Computed values

1. C40 chromium disilicide, Cd atom occupying a Si lattice site, site fraction 1/18: SevenNet-l3i5 (machine-learned potential) substitution energy 2.8 eV
2. TiCoGe in P31m, Cd substituting for Ti, 1 in 9: DFT-r2SCAN (remark: doubtful) density of states within about 0.4 eV of the Fermi level 0.626 states/eV per atom, spin polarisation near the Fermi level 1.95 %, net spin moment of the cell 1.591 μB, largest spin moment on one atom 1.022 μB
3. Ta₅Si₃ (pentatantalum trisilicide) in #69, Sb atom occupying a Ta lattice site (4-fold site), site fraction 1/20: r²SCAN+SOC density of states within about 0.4 eV of the Fermi level 0.378 states/eV per atom
4. WAs₂ (tungsten diarsenide) in #12, (010) slab, 9.9 Å thick film: PET-MAD-S 1.6 (machine-learned potential) surface energy 1.5 J/m2
5. ordered W₀.₅Mo₀.₅STe in #10: PBEsol+DMFT largest lasting moment of a d shell in the paramagnet 0.000 μB, largest instantaneous moment of a d shell 1.751 μB
6. Ba₄NiSbO₈ in #10, Sr atom occupying a Ba lattice site (site 2 of 2), site fraction 1/8: CAM-B3LYP (remark: doubtful) calculated widest gap near the Fermi level 4.532 eV
7. CsHSe, thin (100)-oriented layer, film thickness ~10 Å, plane indexed on the ordered lattice, Tl replacing the outermost Cs atoms: optB86b-vdW ionization potential 4.9 eV
8. TiW2AgAl5 in Fmm2, (010) surface, 20.2 Å film: SG4 (remark: doubtful: it includes the strain energy of another functional's geometry) surface energy 1.9 J/m2
9. (101̄0)-oriented Ag₂CrO₂ surface in #164, 5.0 Å thick film: HSE12s magnetic moment 0.6 μB/atom
10. Pt3Cu2 in P-3m1, (10-10) surface, 4.7 Å film: BEEF-vdW work function 5.5 eV
11. (001)-oriented Ir₅Rh₄ surface in #71, 5.7 Å thick film: DFT-PBEsol surface energy 3.2 J/m2
12. TaS2 in R-3m, O substituting for S (site 1 of 2), 1 in 16: HSE06+D3(BJ) substitution energy -1.3 eV
13. HfCuSiAs in P4/nmm, (100) surface, 5.4 Å film: DFT-r2SCAN mean distance to the nearest neighbour 2.524 Å, distance between the film's outermost nuclei 4.031 Å, shortest distance between two atoms 2.407 Å
14. CaMnNiP₂ in #119: PBEsol+DMFT largest lasting moment of a d shell in the paramagnet 0.856 μB, largest instantaneous moment of a d shell 2.075 μB, mass enhancement of the quasiparticles 1.671
15. (001)-oriented SrY₂Ni₄Ga₂ surface in #12, 7.8 Å thick film: DFT-r2SCAN work function 3.1 eV
16. (100)-oriented YbAg₂Si₂ surface in #139, 4.1 Å thick film: DFT-HSE06 (remark: doubtful: it includes the strain energy of another functional's geometry) surface energy 1.2 J/m2
17. Mg₂Zn₅O₇ in #12, In atom occupying a Zn lattice site (site 1 of 3), site fraction 1/15: r²SCAN+D3(BJ)-ATM (remark: doubtful) substitution energy 1.7 eV
18. CaLaCuSe₂Te in #63, neutral Ca vacancy, 36-atom supercell, elemental reference states: SG4 (remark: doubtful: it includes the strain energy of another functional's geometry) formation energy 4.6 eV
19. VCr₇Fe in #42: DFT-r2SCAN (remark: doubtful: the run may have ended in a false, metastable or unconverged electronic or spin state) formation energy 0.2 eV/atom
20. (001)-oriented Nb₃Ru surface in #63, 4.5 Å thick film: DFT-HSE06 calculated band gap 0.0 eV
21. (112̄0)-oriented YScCSe surface in #160, 8.9 Å thick film: DFT-PBEsol ionization potential 3.7 eV
22. ordered In₀.₈Ga₀.₂P₀.₄As₀.₆ in #1, Sn atom occupying a P lattice site (next to 1 Ga and 3 In), site fraction 1/6: mBEEF (remark: doubtful: it includes the strain energy of another functional's geometry) substitution energy 1.7 eV
23. (100)-oriented MgZn₂S₂Se surface in #44, 11.7 Å thick film: HSEsol electron affinity 3.3 eV
24. Co5Pt2 in C2/m, (100) surface, 8.0 Å film: DFT-r2SCAN surface energy 2.4 J/m2